transition-state theory on r2SCAN+rVV10 predicts that the reaction HfCl4 → HfCl3* + Cl* at a full inhibitor layer of diethyl sulfide (bound by Et2S → C2H5S* + C2H5*; 2.7 per nm²), less one molecule per cell, on bare W(110) surface (1.48 nm² supercell, gas pressure 10 Pa) (remark: not checked against measurements; the product can fall back, so it assumes a further step that takes 1 s; with estimated vibrations) has a log10 of the net rate per site in s⁻¹ at 150 °C, ignoring competing reactions of -3.8, a log10 of the net rate per site in s⁻¹ at 250 °C, ignoring competing reactions of -3.0 and a log10 of the net rate per site in s⁻¹ at 350 °C, ignoring competing reactions of -2.4.

transition-state theory on optB88-vdW//r2SCAN+rVV10 gives the reaction [C8H17O3P]H* + Ru(EtCp)2 → [C8H17O3P]Ru(EtCp)* + EtCpH (Ru(EtCp)2 = bis(ethylcyclopentadienyl)ruthenium) at a full inhibitor layer of octylphosphonic acid (bound by OctPO3H2 + OH* → PC8H18O3* + H2O; 0.7 per nm²) on SiOCH, modeled as methylated amorphous SiO2 with 2.8 Si-CH3 and 1.4 OH per nm² (1.45 nm² supercell, gas pressure 10 Pa) (remark: not checked against measurements; an unconfirmed saddle; one patch of a glass that a learned potential made; the product can fall back, so it assumes a further step that takes 1 s; the separated products may be too high; the slab may have a lower form; with estimated vibrations) a log10 of the net rate per site in s⁻¹ at 150 °C, ignoring competing reactions of -13.7, a log10 of the net rate per site in s⁻¹ at 250 °C, ignoring competing reactions of -11.8 and a log10 of the net rate per site in s⁻¹ at 350 °C, ignoring competing reactions of -9.2.

transition-state theory on ωB97M-V//r2SCAN+rVV10 predicts that the reaction O-H* + HfCp(NMe2)3 → O-Hf(C5H5)(NMe2)2* + HNMe2 (HfCp(NMe2)3 = (cyclopentadienyl)tris(dimethylamido)hafnium) at a full inhibitor layer of trichloro(propyl)silane (bound by Si(nPr)Cl3 + H* → SiC3H7Cl2* + HCl; 2.5 per nm²), less one molecule per cell, on a-HfO2 (6.7 OH/nm²) (1.19 nm² supercell, gas pressure 10 Pa) (remark: not checked against measurements; a surface atom is drawn up, over an unknown barrier; from a constrained structure, not a true saddle; one patch of a glass that a learned potential made; the top may be a constrained point on the way into the layer; with estimated vibrations) has a log10 of the net rate per site in s⁻¹ at 150 °C, ignoring competing reactions of -11.5, a log10 of the net rate per site in s⁻¹ at 250 °C, ignoring competing reactions of -10.7 and a log10 of the net rate per site in s⁻¹ at 350 °C, ignoring competing reactions of -10.1.

transition-state theory on rev-vdW-DF2//r2SCAN+rVV10 predicts that the reaction TiCl4 → TiCl3* + Cl* at a full inhibitor layer of acetylacetone (enol) (bound by Hacac → C5H7O2* + ½ H2; 2.5 per nm²), less one molecule per cell, on bare Ru(0001) surface (1.57 nm² supercell, gas pressure 10 Pa) (remark: not checked against measurements; from a constrained structure, not a true saddle; other bonds change too; with estimated vibrations) has a log10 of the net rate per site in s⁻¹ at 150 °C, ignoring competing reactions of 4.3, a log10 of the net rate per site in s⁻¹ at 250 °C, ignoring competing reactions of 3.8 and a log10 of the net rate per site in s⁻¹ at 350 °C, ignoring competing reactions of 1.4.

transition-state theory on rev-vdW-DF2//r2SCAN+rVV10 predicts that the reaction Mo(CO)6 → Mo(CO)5* + CO at a full inhibitor layer of butylphosphonic acid (bound by BuPO3H2 + OH* → PC4H10O3* + H2O; 5.4 per nm²) on a-Al2O3 (7.2 OH/nm²) (1.11 nm² supercell, gas pressure 10 Pa) (remark: not checked against measurements; a structure isn't fully relaxed; from a constrained structure, not a true saddle; one patch of a glass that a learned potential made; the final products' energy is unknown; the reference layer relaxed to a lower form; the slab has a lower form; with estimated vibrations) has a log10 of the net rate per site in s⁻¹ at 150 °C, ignoring competing reactions of -144.6, a log10 of the net rate per site in s⁻¹ at 250 °C, ignoring competing reactions of -117.0 and a log10 of the net rate per site in s⁻¹ at 350 °C, ignoring competing reactions of -98.3.

transition-state theory on r2SCAN+rVV10 gives the reaction MeSH → CH3S* + H* (by C-H scission; MeSH = methanethiol) on bare Cu(111) (0.88 nm² cell, gas at 10 Pa) (remark: this method missed its lab check on sticking probabilities; assumes that the H is carried off; with estimated vibrations) a log10 of the net rate per site in s⁻¹ at 150 °C, ignoring competing reactions of -5.1, a log10 of the net rate per site in s⁻¹ at 250 °C, ignoring competing reactions of -3.9, a log10 of the net rate per site in s⁻¹ at 350 °C, ignoring competing reactions of -3.0 and a log10 of the net rate per site in s⁻¹ at 450 °C, ignoring competing reactions of -2.4.

transition-state theory on HSE06-D3(BJ)//r2SCAN+rVV10 gives the reaction C3H9Si* + H2O → C3H10OSi + H* at a full inhibitor layer of (dimethylamino)trimethylsilane (bound by SiMe3(NMe2) + H* → SiC3H9* + C2H7N; 2.0 per nm²) on β-Si3N4(0001) with 6.0 × 10¹⁴ cm⁻² OH and 6.0 × 10¹⁴ cm⁻² NH (1.50 nm² supercell, gas pressure 10 Pa) (remark: r2SCAN+rVV10 missed its lab check on layers' densities and losses; the slab has a lower form) a log10 of the net rate per site in s⁻¹ at 150 °C, ignoring competing reactions of -14.6, a log10 of the net rate per site in s⁻¹ at 250 °C, ignoring competing reactions of -11.7, a log10 of the net rate per site in s⁻¹ at 350 °C, ignoring competing reactions of -9.8 and a log10 of the net rate per site in s⁻¹ at 450 °C, ignoring competing reactions of -8.4.